Computed values

crystal	case	method	remark	shift of the vacuum level from the unmodified surface, relative to the potential deep in the slab [eV]
hydroxyl-terminated monoclinic-phase HfO2(001) carrying 7.6 bridging OH groups per nm², after 7.6 OH groups per nm² were each replaced by one Br	1.05 nm² slab cell	RPBE//r²SCAN+rVV10	-	1.22
AlN(10-10), with one OH on each top Al and one H on each top N, after adsorbing 2.2 HCl per nm²	0.93 nm² slab cell	RPBE//r²SCAN+rVV10	a rebuilt layer, which a real surface needn't reach; the starting surface has a lower form	1.53
Si(111), H-capped at every top Si atom, with F in place of 5.2 H per nm²	1.15 nm² slab cell	HSE06//r²SCAN+rVV10	r2SCAN+rVV10 missed its lab check on level shifts	1.33
otherwise clean (10-10) surface of β-Si3N4 at an adsorbed HCl coverage of 0.8 nm⁻²	1.32 nm² slab cell	RPBE//r²SCAN+rVV10	a rebuilt layer, which a real surface needn't reach	-0.13
rearranged form of α-cristobalite SiO2(101) with NH2, after replacing 4.9 NH2 per nm² by Cl	1.63 nm² slab cell	RPBE//r²SCAN+rVV10	the surface is metastable, as it has a lower form	2.07